Calculated properties

At the HSE06 level, Pt1 Ru1 W2 in #139 shows an electronic density of states near the Fermi level (within about 0.2 eV) of 0.342 states/eV per atom and a ⟨v<sub>F</sub>⟩ of 8.591 10⁵ m/s.